Computed values

compound	case	theory	remark	log10 of the rate of crossing the barrier in s⁻¹ (from the gas at 1 Torr, per free site, 100 °C)	log10 of the rate of crossing the barrier in s⁻¹ (from the gas at 1 Torr, per free site, 200 °C)	log10 of the rate of crossing the barrier in s⁻¹ (from the gas at 1 Torr, per free site, 300 °C)	log10 of the rate of crossing the barrier in s⁻¹ (from the gas at 1 Torr, per free site, 400 °C)
α-cristobalite SiO₂(101) terminated by 4.9 non-geminal single silanol groups per nm²	reaction O-VO(OiPr)2* + H → O-VO(OiPr)* + iPrOH (ligand's removal by a hydrogen atom; following O-H* + VO(OiPr)3 → O-VO(OiPr)2* + iPrOH; the grafted V is bonded to one O of the surface), A = 1.63 nm² per surface cell	transition-state theory on RPBE//r2SCAN+rVV10	not checked against measurements	0.8	1.7	2.3	2.7